Calculated properties

We ran r2SCAN on Cu3V (space group #225) and found that its bulk modulus is 180 GPa.
We ran PET-OMat-S (machine-learned potential) on Au3Ca2Co (space group #12) and found that its bulk modulus is 73 GPa.
We ran PBEsol on Cu2PbTe3 (space group #44) (under an applied pressure of 2 GPa) and found that its bulk modulus is 60 GPa.
When CoFe3Ni12 (space group #123) is calculated with PET-OMat-S (machine-learned potential), the bulk modulus is 166 GPa.
We ran SevenNet-0 (machine-learned potential) on TlScF6 (space group R-3) and found that its bulk modulus is 29 GPa.
We ran HSE06 on O6PPdSr (space group #149) and found that its bulk modulus is 126 GPa.
We ran PBEsol on CdO2Pb4S12Sr4Zn (space group #81) and found that its bulk modulus is 40 GPa.
We ran PET-OMat-S (machine-learned potential) on C3Ge12Sn (space group #6) and found that its bulk modulus is 72 GPa.
When As4HfNi3PdTi2 (space group #6) is calculated with MACE-MPA-0 (machine-learned potential), the bulk modulus is 134 GPa.
When CdGeS4Tl2 (space group #121) is calculated with r2SCAN, the bulk modulus is 32 GPa.
When Au2CdPbS3Te (space group #8) (in the Ag2CdPbS3Te lattice) is calculated with r2SCAN (remark: doubtful: a control may not isolate what it is meant to, or may not be quite as described), the bulk modulus is 32 GPa.
We ran PBEsol on C2GaSeTi4 (space group #187) and found that its bulk modulus is 159 GPa.
We ran GFN1-xTB (tight binding) on FeNb8 (space group #69) and found that its bulk modulus is 106 GPa.
When Al2As3Ga (space group #156) is calculated with PBEsol, the bulk modulus is 72 GPa.
When IrMgSc2 (space group #123) is calculated with PBEsol, the bulk modulus is 70 GPa.
When HfSi4Ta5 (space group #83) is calculated with PET-OMat-S (machine-learned potential), the bulk modulus is 196 GPa.
We ran r2SCAN on BaYMn4P4 (space group P4/mmm) (remark: doubtful) and found that its bulk modulus is 102 GPa.
We ran PBEsol on Ti2InGe (space group P4/mmm) and found that its bulk modulus is 118 GPa.
When Hf2O3 (hafnium sesquioxide) (space group #12) is calculated with r2SCAN, the bulk modulus is 161 GPa.
We ran r2SCAN on La4Tl3 (space group R-3) and found that its bulk modulus is 38 GPa.
We ran SevenNet-l3i5 (machine-learned potential) on CdNi2Sc (space group #225) and found that its bulk modulus is 124 GPa.
When Mn2Ir3Ge (space group P-3m1) (at 6 GPa) is calculated with PBEsol, the bulk modulus is 274 GPa.
When AsBi3Ga3In (space group #38) is calculated with PET-OMat-S (machine-learned potential), the bulk modulus is 37 GPa.
When CuNi3Pt4 (space group #123) is calculated with PBEsol, the bulk modulus is 245 GPa.
When Au8Pb2Sb (space group #12) is calculated with PET-MAD-S 1.6 (machine-learned potential), the bulk modulus is 90 GPa.
We ran GFN1-xTB (tight binding) on AlB4N5 (space group #119) and found that its bulk modulus is 297 GPa.
We ran PET-OMat-S (machine-learned potential) on Mn2ScTi (space group #123) and found that its bulk modulus is 103 GPa.
We ran PET-OMat-S (machine-learned potential) on Ti6CoPt (space group I4/mmm) and found that its bulk modulus is 132 GPa.
When Cr3Mn4 (space group #139) is calculated with PET-OMat-S (machine-learned potential), the bulk modulus is 118 GPa.
We ran PET-OMat-S (machine-learned potential) on Cr6Ge6Ta (space group #191) and found that its bulk modulus is 170 GPa.
When CdNi2Sc3 (space group #123) is calculated with HSE06, the bulk modulus is 88 GPa.
When cubic BaNbO3 (under an applied pressure of 2 GPa) is calculated with PBEsol, the bulk modulus is 196 GPa.